DFT results

1. wurtzite CdSe [#186], Pb_Cd: r²SCAN+rVV10 with HSE06 band edges (remark: such peaks were too low in GaN) emission peak energy for radiative electron capture in charge state +1 0.66 eV
2. ordered Mg0.5Zn0.5O [#26], Ba_Zn, ordered alloy: r²SCAN with HSE06 band edges + a polaron self-interaction correction (remark: such peaks were too low in GaN) emission peak energy for radiative electron capture in charge state +1 2.43 eV
3. orthorhombic ZrPbO3, Re_Pb, 4h lattice site, first shell of 8 O atoms, mean neighbour separation 2.73 Å: r²SCAN with HSE06 band edges (remark: such peaks were too low in GaN) luminescence band maximum for radiative capture of a hole by the defect with charge +2 0.79 eV
4. ordered Hf0.5Zr0.5O2 [#65], Sc_Zr: r²SCAN with HSE06 band edges + a polaron self-interaction correction (remark: a charge may not be stable; such peaks were too low in GaN; this method missed its lab check on levels) emission peak energy for radiative electron capture in charge state 0 3.46 eV
5. ordered In0.25Al0.75P [#215], Bi_In, ordered alloy: r²SCAN with HSE06 band edges (remark: such peaks were too low in GaN) luminescence band maximum for radiative capture of a hole by the defect with charge 0 1.08 eV
6. Mg3CdTe4 [P-43m], Mo on Mg's site, an ordered alloy: r²SCAN+rVV10 with HSE06 band edges (remark: such peaks were too low in GaN) luminescence band maximum for radiative capture of a hole by the defect with charge 0 1.79 eV
7. fluorite CaF2, Cr_i: r²SCAN with HSE06 band edges (remark: a lower state may be missing; an unsure finite-size correction; such peaks were too low in GaN) luminescence band maximum for radiative capture of a hole by the defect with charge +1 3.50 eV
8. Al2MgO4 spinel [#227], Ag_i: r²SCAN with HSE06 band edges (remark: a lower state may be missing; such peaks were too low in GaN) emission peak energy for radiative electron capture in charge state +2 4.36 eV
9. luzonite Ga0.75Al0.25As, C_Al, ordered alloy: r²SCAN with HSE06 band edges (remark: a charge may not be stable; such peaks were too low in GaN; this method missed its lab check on levels) luminescence band maximum for radiative capture of a hole by the defect with charge 0 1.02 eV
10. B-Nb2O5 [#15], Co_Nb: r²SCAN with HSE06 band edges (remark: a charge may not be stable; such peaks were too low in GaN; this method missed its lab check on levels) emission peak energy for radiative electron capture in charge state -1 1.42 eV
11. rhombohedral perovskite AlLaO3, Ag_i: r²SCAN with HSE06 band edges (remark: a lower state may be missing; such peaks were too low in GaN) emission peak energy for radiative electron capture in charge state +2 2.49 eV
12. zircon (ZrSiO4), Ni_Si: r²SCAN with HSE06 band edges (remark: such peaks were too low in GaN; this method missed its lab check on levels) luminescence band maximum for radiative capture of a hole by the defect with charge -2 2.78 eV
13. ordered In0.25Al0.75As [#215], W_i, ordered alloy: r²SCAN with HSE06 band edges (remark: a lower state may be missing; such peaks were too low in GaN) luminescence band maximum for radiative capture of a hole by the defect with charge 0 0.94 eV
14. ordered Ga0.75Al0.25P [P-43m], bismuth incorporated on the aluminum sublattice, ordered alloy: r²SCAN with HSE06 band edges (remark: such peaks were too low in GaN) luminescence band maximum for radiative capture of a hole by the defect with charge 0 1.08 eV
15. alpha-quartz GeO2 [P3121], Au on Ge's site: r²SCAN with HSE06 band edges (remark: such peaks were too low in GaN) emission peak energy for radiative electron capture in charge state 0 2.15 eV
16. Si2CN4 [#41], Br_N, substitutional site 8b, coordination number 1 with C ligands, mean bond length at the site 1.21 Å: r²SCAN with HSE06 band edges (remark: such peaks were too low in GaN) emission peak energy for radiative electron capture in charge state +2 2.01 eV